Computed values

* W3Ta (No. 123), molybdenum at the tungsten position (MoW) (next to 8 W), 1 in 24: N12 (remark: doubtful: it includes the strain energy of another functional's geometry) substitutional energy 0.04 eV
* Zr4ZnGaC2 (P-6m2), Nb substituting for Zr (site 1 of 2), 1 in 16: HSE06 substitutional energy 0.14 eV
* MnCu2GeSe4 (No. 121), silver at the copper position (AgCu), 1 in 8: MACE-MPA-0 (machine-learned potential) substitutional energy 0.28 eV
* WSi2C3 (No. 156), boron at the carbon position (BC) (next to 4 Si), 1 in 12: PBEsol substitutional energy 1.42 eV
* FeVTi2 (No. 123), manganese at the vanadium position (Mn(V)), 1 in 8: OFR2 (remark: doubtful: it includes the strain energy of another functional's geometry) substitutional energy -0.89 eV
* B-type Sc2O3, lanthanum at the scandium position (LaSc) (site 3 of 3), 1 in 12: r2SCAN+rVV10 substitutional energy 1.84 eV
* Ruddlesden–Popper V2Sr3O7 (No. 139), arsenic at the oxygen position (As(O)) (site 2 of 3), 1 in 28: PBEsol (remark: doubtful) substitutional energy 6.23 eV
* D022 Al3Ta (No. 139), zirconium at the tantalum position (ZrTa), 1 in 9: LDA (remark: doubtful: it includes the strain energy of another functional's geometry) substitutional energy -0.58 eV
* ZnTe (No. 181), gold at the zinc position (AuZn), 1 in 12: r2SCAN (remark: doubtful) substitutional energy 1.17 eV
* Ti4InSnC2 (P-6m2), Zn substituting for In, 1 in 4: r2SCAN (remark: doubtful) substitutional energy 0.48 eV
* CuLaBaO4 (No. 107), cadmium at the copper position (CdCu), 1 in 5: r2SCAN (remark: doubtful) substitutional energy -0.01 eV
* ordered Cd0.75Zn0.25S (No. 160), mercury at the zinc position (HgZn), 1 in 4: PET-MAD-S 1.6 (machine-learned potential) substitutional energy 1.34 eV
* TiS3 (No. 11), scandium at the titanium position (ScTi), 1 in 8: rev-vdW-DF2 substitutional energy -0.11 eV
* ScNaP2S6 (No. 43), iodine at the sulfur position (IS) (site 2 of 3), 1 in 24: r2SCAN+D3(BJ) substitutional energy 1.08 eV
* ZrNiInSe3 (Cmcm), Mn substituting for Ni, 1 in 6: r2SCAN (remark: doubtful: the cells may differ in a second way, such as a distortion that only some of them made, so their differences needn't come from the stated change) substitutional energy -1.20 eV
* alpha-TeO2 (No. 92), cobalt at the tellurium position (CoTe), 1 in 8: r2SCAN (remark: doubtful) substitutional energy 1.56 eV
* Cu3AsTe4 (No. 31), lead at the arsenic position (PbAs), 1 in 4: PBEsol substitutional energy -0.37 eV
* CdCaBaSb2 (No. 36), silver at the cadmium position (AgCd), 1 in 6: PBEsol substitutional energy 0.46 eV
* AlIn3N3As (No. 6), carbon at the arsenic position (CAs), 1 in 4: MACE-MPA-0 (machine-learned potential) substitutional energy 0.99 eV
* Au5In (P4/mmm), Pb substituting for In, 1 in 4: PET-OMat-S (machine-learned potential) substitutional energy 0.57 eV
* AlGa4Au3Ca2 (No. 21), indium at the gallium position (InGa) (site 2 of 3), 1 in 12: r2SCAN substitutional energy 0.13 eV
* Ba2CaAl2P4 (P-1), Sc substituting for Ca, 1 in 4: r2SCAN substitutional energy 0.22 eV
* NbLaBa2O6 (No. 12), antimony at the niobium position (SbNb), 1 in 4: r2SCAN substitutional energy 4.33 eV
* ordered In0.8Ga0.2N (No. 160), oxygen at the nitrogen position (ON) (site 5 of 5), 1 in 15: rev-vdW-DF2 (remark: doubtful: it includes the strain energy of another functional's geometry) substitutional energy -2.45 eV
* Sc3InO (R-3m), S substituting for O, 1 in 7: PBEsol substitutional energy 3.06 eV
* Lu2Ge2O7 (No. 12), sulfur at the oxygen position (SO) (site 3 of 3), 1 in 21: HSE06 substitutional energy 3.07 eV
* IrPd3As8 (R-3), P substituting for As (next to 1 As and 3 Pd), 1 in 16: PET-OMat-S (machine-learned potential) substitutional energy -0.03 eV
* Ag2ZnAlF7 (Imma), Cd substituting for Ag (8-fold site), 1 in 8: r2SCAN substitutional energy -0.40 eV
* delafossite InCuO2 (No. 166), selenium at the oxygen position (SeO), 1 in 14: PBEsol substitutional energy 3.15 eV
* Sc5SbSe4 (No. 12), sulfur at the selenium position (SSe) (site 1 of 2), 1 in 12: MACE-MPA-0 (machine-learned potential) substitutional energy -0.48 eV
* Ti2IrGe2 (C2/m), Zn substituting for Ge (4-fold site), 1 in 12: PBEsol substitutional energy 0.58 eV
* Pd2NiZn (Fm-3m), Ag substituting for Pd, 1 in 16: PBEsol substitutional energy 0.59 eV